Simulation summary

formula & space group & functional & energy of formation [eV/atom] \\
\hline
AsCaIMg & P-3m1 & r²SCAN+rVV10 & -1.40 \\
Cs8Fe8Ge15O48Sn & P1 & r²SCAN+U & -1.90 \\
magnesium zinc oxide (Mg2ZnO3) & P-3m1 & DFT-r2SCAN & -2.49 \\
thallium rhodium oxide (TlRhO3) & Pnma & DFT-r2SCAN & -0.85 \\